DFT results

DFT (r2SCAN) run on MoNi12Ge3 (P4/mmm) finished: V/N = 11.2 Å³ per atom
r²SCAN+rVV10 run on RbIn2NpI6 (R3) finished: magnitude of the Np spin magnetic moment with spin-orbit coupling = 3.72 Bohr magnetons, spin contribution to the total magnetic moment with SOC = 3.89 μB per formula unit
r²SCAN+rVV10 run on CsLiMgS2 (I-4m2) finished: energy separation between the two highest valence bands = 0.00 eV
r²SCAN + SOC run on lecontite (NH4NaSO4·2H2O) finished: magnitude of the valence-band spin splitting = 2 meV, conduction-band spin splitting = 0.00 meV
DFT (r2SCAN) run on orthorhombic TiTa6W5 (Immm, no. 71) finished: ρλ product along the least favorable axis = 9.91 ×10⁻¹⁶ Ω m²
DFT (r2SCAN) run on tetragonal SrRhPdAs2 (I-4m2, no. 119) finished: interband contribution to ε_2 at 3 eV = 8.4, interband contribution to ε_2 at 5 eV = 6.1
DFT (r2SCAN) run on hexagonal Mg3NiIr2In3 (P-62m, no. 189) finished: width of the hyperbolic frequency range = 0.00 eV, average interband ε₂ between 800 and 2500 nm = 43
DFT (r2SCAN) run on orthorhombic Mn6CoRu (Cmmm, no. 65) finished: 44 component of the elastic stiffness tensor in Voigt notation = 74.5 GPa, 55 component of the elastic stiffness tensor in Voigt notation = 126 GPa, 66 component of the elastic stiffness tensor in Voigt notation = 123 GPa
r²SCAN+rVV10 run on orthorhombic CaLa2Se3 (Immm, no. 71) finished: formation energy from the elements = -2.25 eV per atom
DFT (r2SCAN) run on Ca2Co5C4 (Fmmm) finished: V/N = 10.7 Å³ per atom
r²SCAN + SOC run on trigonal HfCrAs2 (P-3m1, no. 164) finished: MAE density = 1.85 MJ/m³, MCA energy = 0.86 meV per magnetic atom
DFT (r2SCAN) run on monoclinic Ca2La3Ni2 (C2/m, no. 12) finished: V/N = 29.9 Å³ per atom
r²SCAN+rVV10 run on monoclinic Cs2Np2PuTe6 (C2/m, no. 12) finished: first-neighbor distance r(Pu–Te) = 3.09 angstrom, first-neighbor distance r(Np–Te) = 3.13 angstrom, first-neighbor distance r(Cs–Te) = 3.80 angstrom
DFT (r2SCAN) run on LaAu2InSn (P4/nmm) finished: average interband ε₂ between 800 and 2500 nm = 26
DFT (r2SCAN) run on trigonal Tl2Ni3PtS6 (P-3m1, no. 164) finished: average partial charge on thallium by Bader partitioning = 0.58 e, average partial charge on nickel by Bader partitioning = 0.52 e, average partial charge on platinum by Bader partitioning = 0.52 e, average partial charge on sulfur by Bader partitioning = -0.54 e
r²SCAN+U run on tetragonal Mg6CrVO8 (P4/mmm, no. 123) finished: ħω_p = 1.67 eV, rms Fermi velocity ⟨v_F²⟩^(1/2) = 4.01 ×10⁵ m/s, figure of merit ρ_0λ = 71.0 ×10⁻¹⁶ Ω m², lowest free-carrier plasma energy = 0.21 eV, plasma frequency along the direction where it is highest = 2.04 eV, ρ_0λ along the best axis = 47.6 ×10⁻¹⁶ Ω m²
hybrid DFT (HSE06) run on tetragonal Ba3CoO5 (I4/mcm, no. 140) finished: calculated minimum direct energy gap = 2.07 eV
DFT (r2SCAN) run on tetragonal HfRu5Ga4 (P4/mmm, no. 123) finished: 4p-projected electron count per Ga site in the occupied bands = 2.0, Ga 4p-band center vs. E_F (occupied states) = -3.83 eV
DFT (r2SCAN) run on orthorhombic La5NiGa2 (Pbam, no. 55) finished: reflectance at 450 nm = 56 %, reflectance at 550 nm = 59 %, reflectance at 633 nm = 58 %, reflectance at 650 nm = 58 %
r²SCAN+U run on orthorhombic Co2(AsO4)(OH) (Pnnm, no. 58) finished: bulk modulus divided by modulus of rigidity = 2.49, P-wave velocity V_P = 5.76 km/s, transverse sound velocity = 2.95 km/s, average acoustic velocity = 3.30 km/s, Θ_D = 429 K, amorphous limit of the lattice thermal conductivity = 1.2 W/mK
r²SCAN+rVV10 run on orthorhombic RaAsF (Cmcm, no. 63) finished: average partial charge on radium by Bader partitioning = 1.57 e, average partial charge on arsenic by Bader partitioning = -0.70 e, average partial charge on fluorine by Bader partitioning = -0.88 e
DFT (r2SCAN) run on tetragonal Cr5Mn4 (I4/mmm, no. 139) finished: 3d-projected electron count per Cr site in the occupied bands = 5.1, Cr 3d-band center vs. E_F (occupied states) = -2.55 eV, 3d-projected electron count per Mn site in the occupied bands = 5.6, Mn 3d-band center vs. E_F (occupied states) = -3.47 eV
DFT (r2SCAN) run on Sr4AgN (P21/c) finished: average QTAIM atomic volume of Sr = 31.0 Å^3, average QTAIM atomic volume of Ag = 66.4 Å^3, average QTAIM atomic volume of N = 26.9 Å^3
r²SCAN+rVV10 shifted to the HSE06 gap run on orthorhombic Cs3InAs2 (Ibam, no. 72) finished: calculated absorption edge offset above E_g = 0.26 eV, direct absorption edge (α = 10 μm⁻¹) = 2.11 eV, optical absorption coefficient for vertical transitions at a wavelength of 589 nm = 9.8 per μm, ideal solar cell efficiency for a 0.5 μm thick absorber with direct absorption only = 25.7 %
hybrid DFT (HSE06) run on monoclinic ScCr3O9 (Cc, no. 9) finished: calculated minimum direct energy gap = 2.29 eV
DFT (r2SCAN) run on monoclinic Eu2BN2I (P2_1/m, no. 11) finished: valence-band effective DOS at 300 K = 1.8e+21 per cm³, valence-band separation E_v1 − E_v2 within the VBM spin channel = 0.00 eV, energy spacing ΔE between the α- and β-spin valence-band tops = 2.94 eV
r²SCAN+rVV10 run on KYCdBr6 (P-31c) finished: energy above the hull (EAH) = 26 meV/atom, E_coh = 3.46 eV per atom, ρ = 3.88 g/cm3
r²SCAN+U run on CaMo2O4 (Pnma) finished: average partial charge on calcium by Bader partitioning = 1.57 e, average partial charge on molybdenum by Bader partitioning = 1.91 e, average partial charge on oxygen by Bader partitioning = -1.35 e
DFT (r2SCAN) run on rhombohedral BaTa2O3(AsO4)2 (R-3m, no. 166) finished: 11 component of the elastic stiffness tensor in Voigt notation = 196 GPa, 12 component of the elastic stiffness tensor in Voigt notation = 80.6 GPa, 13 component of the elastic stiffness tensor in Voigt notation = 39.3 GPa, 33 component of the elastic stiffness tensor in Voigt notation = 97.4 GPa, 44 component of the elastic stiffness tensor in Voigt notation = 48.8 GPa, 14 component of the elastic stiffness tensor in Voigt notation = 14.6 GPa
DFT (r2SCAN) run on rhombohedral SrPt2Ga (R-3m, no. 166) finished: first-neighbor distance r(Pt–Ga) = 2.55 angstrom, first-neighbor distance r(Sr–Pt) = 3.21 angstrom, first-neighbor distance r(Sr–Ga) = 3.29 angstrom
DFT (r2SCAN) run on tetragonal TiMn2Ga5 (I4/mmm, no. 139) finished: shear modulus = 73.1 GPa, Young modulus = 175 GPa, Poisson's ratio (μ) = 0.20, ρ = 7.24 g/cm3, bulk modulus (K) = 97.0 GPa, A^U = 0.00
DFT (r2SCAN) run on monoclinic Rb2ZnO2 (P2_1/c, no. 14) finished: band-gap shift per unit pressure = 104 meV/GPa, calculated band gap volume deformation potential = -3.21 eV, calculated logarithmic volume derivative of the minimum direct bandgap = -3.19 eV, bulk modulus (K) = 30.9 GPa